Computed values

A two-dimensional structure of NbTe₂ (niobium telluride) (P6̄m2, no. 187) (3 layers) was studied in DFT-LDA, where its work function equals 5.4 eV. A (112̄0)-oriented surface of TaVN (tantalum vanadium nitride) (P3m1, no. 156) (6.0 Å film) was studied in r2SCAN meta-GGA, where its work function equals 3.7 eV. intermetallic MgYSc(0 0 1) surface (P4/nmm, no. 129) (13.8 Å film) was studied in v2-sregTM, where its work function equals 3.0 eV. Within r2SCAN meta-GGA, a (0 0 1)-oriented surface of Cr₂AgS₄ (chromium silver sulfide) (C2/m, no. 12) (5.3 Å film) is found to have a work function of 5.5 eV. Within r²SCAN+SOC, C₂Nb₃P₂Ti(112̄0) surface (P3m1, no. 156) (4.9 Å film) is found to have a work function of 4.2 eV. Within r2SCAN meta-GGA, intermetallic Pt₇Cu₄(0 1 0) surface (P1̄, no. 2) (13.8 Å film) is found to have a work function of 5.1 eV. The (101) surface of NiCuIn4 (P4/mmm) (10.7 Å film) was studied in HSE06 hybrid DFT, where its work function equals 3.9 eV. Within HSE06 hybrid DFT, intermetallic RuRh₂Ga₃(1 1 0) surface (P4/mmm, no. 123) (8.5 Å film) is found to have a work function of 4.7 eV. intermetallic CrPtNi₃(1 0 0) surface (C2/m, no. 12) (19.0 Å film) was studied in r2SCAN meta-GGA, where its work function equals 4.5 eV. Within v2-sregTM, a (100) thin film of intermetallic RuRh₃ (about 8 Å thick) is found to have a work function of 5.2 eV. Within DFT (PBEsol), a (101̄0)-oriented surface of FeAl₆Si₂ (iron aluminum silicide) (P6̄2m, no. 189) (11.5 Å film) is found to have a work function of 3.9 eV. The (11-20) surface of Sc2AuGa3 (P3m1) (4.3 Å film) was studied in r2SCAN meta-GGA, where its work function equals 4.3 eV. Within r2SCAN meta-GGA, intermetallic CoAg₃Cu₂(1 1 0) surface (C2/m, no. 12) (10.3 Å film) is found to have a work function of 4.2 eV. Within DFT (PBEsol), ordered Ba₀.₅Ca₀.₅(1 0 0) surface (P4/nmm, no. 129) (9.3 Å film) is found to have a work function of 2.5 eV. Within BEEF-vdW, Mg₆NSi₂(1 1 1) surface (Fm3̄m, no. 225) (19.5 Å film) is found to have a work function of 4.1 eV. The Ga(Pt) defect (site 1 of 2) in a sheet of ordered Hf₀.₅Ti₀.₅PtSe₄ (1 in 4) was studied in AM05, where its work function equals 5.5 eV. A (110) thin film of ZrTe (zirconium telluride) (about 10 Å thick, with Se for the outermost Te) was studied in DFT (PBEsol), where its work function equals 3.7 eV. A (110) thin film of intermetallic ThAu₂In (about 12 Å thick) was studied in r2SCAN meta-GGA, where its work function equals 4.0 eV. A (1 1 0)-oriented surface of SnCoGe (tin cobalt germanide) (F4̄3m, no. 216) (14.5 Å film) was studied in r2SCAN meta-GGA, where its work function equals 4.6 eV. Within r2SCAN meta-GGA, a (1 1 0)-oriented surface of Zr₂Co₃Si₄ (zirconium cobalt silicide) (Cmce, no. 64) (9.6 Å film) is found to have a work function of 4.4 eV. Within HSE06 hybrid DFT, a (112̄0)-oriented surface of HfNbInC (hafnium niobium indium carbide) (P3̄m1, no. 164) (6.4 Å film) is found to have a work function of 3.5 eV. The (110) surface of TiTa8 (I4/mmm) (13.9 Å film) was studied in r²SCAN+SOC, where its work function equals 4.9 eV. Within DFT-LDA, AlIn₂N₂P(0 1 0) surface (Imm2, no. 44) (5.0 Å film) is found to have a work function of 4.3 eV. CoLaOP(1 0 0) surface (P4/nmm, no. 129) (9.7 Å film) was studied in vdW-DF-C09, where its work function equals 3.5 eV. intermetallic PdAu₃Cu₂In₃(101̄0) surface (P6̄2m, no. 189) (19.8 Å film) was studied in DFT (PBEsol), where its work function equals 4.9 eV. Within HSE06 hybrid DFT, a (110) film of Co2Pt2NiAl (about 8 Å thick, with Cu for the outermost Al) (remark: doubtful) is found to have a work function of 4.8 eV. The (110) surface of HfZrAuAg (P4mm) (12.2 Å film) was studied in r²SCAN+SOC, where its work function equals 4.3 eV. Within WC, intermetallic Mg₄Au₂Sn(101̄1) surface (R3̄m, no. 166) (11.9 Å film) is found to have a work function of 3.7 eV. Within r2SCAN meta-GGA, a (101̄1)-oriented surface of Ni₂AuSn₂Sb₂ (nickel gold tin antimonide) (R3̄m, no. 166) (3.7 Å film) (remark: doubtful) is found to have a work function of 4.5 eV. Within vdW-DF-cx, B1 AsIn(1 1 0) surface (4.0 Å film) is found to have a work function of 4.8 eV. In the lab, AsIn (F-43m) shows a work function of 4.9 eV (single crystal, (110) face, n-type). Within DFT (PBEsol), a (1 0 0)-oriented surface of Zr₂PdSi₂ (zirconium palladium silicide) (Immm, no. 71) (3.8 Å film) is found to have a work function of 3.9 eV. A (10-10) film of CoSn (about 10 Å thick) was studied in vdW-DF-C09, where its work function equals 4.2 eV.